Simulation summary

Task: estimate the rev-vdW-DF2 result for substitutional Au on the Mg site (Au_Mg) (14-fold site) in Mg3Ag4Al (space group I4/mmm, No. 139) (dopant: Au, 16.7%).
Answer: density of states N(E) averaged over approximately EF ± 0.4 eV 0.271 states/eV per atom

Task: estimate the BEEF-vdW result for Dy4Ir7Ge6 (space group Im-3m, No. 229).
Answer: density of states N(E) averaged over approximately EF ± 0.4 eV 1.259 states/eV per atom, DOS spin polarization near EF -69.57 % and maximum spin magnetic moment on a single atom 4.603 μB

Q: What does LDA give for Fe6BSi2 (space group P31m, No. 157)?
A: The density of states N(E) averaged over approximately EF ± 0.4 eV is 0.620 states/eV per atom, the DOS spin polarization near EF is -47.92 % and the maximum spin magnetic moment on a single atom is 2.319 μB.

Q: What does r2SCAN+rVV10 give for V11Fe (space group C2/m)?
A: The density of states N(E) averaged over approximately EF ± 0.4 eV is 1.298 states/eV per atom.

Task: estimate the r2SCAN+SOC result for ordered RhIn0.2Al0.8 (space group P4/mmm, No. 123).
Answer: density of states N(E) averaged over approximately EF ± 0.4 eV 0.246 states/eV per atom

Task: estimate the vdW-DF2 result for Ta9Re2Si16 (space group P1) (close pair).
Answer: density of states N(E) averaged over approximately EF ± 0.4 eV 0.346 states/eV per atom

Task: estimate the HSE06 result for a neutral Rh-site vacancy (V_Rh) (next to 12 Rh) in Rh7Ga (space group Fm-3m, No. 225) (supercell size: 32 atoms).
Answer: density of states N(E) averaged over approximately EF ± 0.4 eV 0.661 states/eV per atom

Task: estimate the r2SCAN+D3(BJ)-ATM+SOC result for Zr13Re2Te12 (space group I4) (middle pair).
Answer: density of states N(E) averaged over approximately EF ± 0.4 eV 0.524 states/eV per atom

Task: estimate the PBEsol result for Zr3Ta5C8 (space group C2/m).
Answer: density of states N(E) averaged over approximately EF ± 0.4 eV 0.276 states/eV per atom

Task: estimate the r2SCAN result for substitutional Bi on the Pt site (Bi_Pt) (next to 6 Te) in Pt2Te3 (space group C2/m, No. 12) (1-in-12 replacement).
Answer: density of states N(E) averaged over approximately EF ± 0.4 eV 0.366 states/eV per atom

Task: estimate the optB88-vdW result for substitutional W on the Nb site (W_Nb) in ZrTaNb2 (space group P4/mmm, No. 123) (dopant: W, 25%).
Answer: density of states N(E) averaged over approximately EF ± 0.4 eV 1.438 states/eV per atom

Q: What does r2SCAN give for hexagonal PtSn?
A: The density of states N(E) averaged over approximately EF ± 0.4 eV is 0.352 states/eV per atom.

Task: estimate the r2SCAN result for cubic MgTi2O4.
Answer: density of states N(E) averaged over approximately EF ± 0.4 eV 0.591 states/eV per atom

Q: What does PBEsol give for substitutional Ag on the Ir site (Ag_Ir) in Mg2Ir2Si (space group C2/m, No. 12) (1-in-12 replacement)?
A: The density of states N(E) averaged over approximately EF ± 0.4 eV is 0.372 states/eV per atom.

Task: estimate the HSE12s result for Bi on a lattice site (Bi_Ag) (site 1 of 2) in 4H hexagonal silver (1-in-48 replacement).
Answer: density of states N(E) averaged over approximately EF ± 0.4 eV 0.232 states/eV per atom

Q: What does r2SCAN give for BaCu3O4 (space group Cmmm, No. 65) (remark: doubtful)?
A: The density of states N(E) averaged over approximately EF ± 0.4 eV is 0.368 states/eV per atom and the DOS spin polarization near EF is -1.03 %.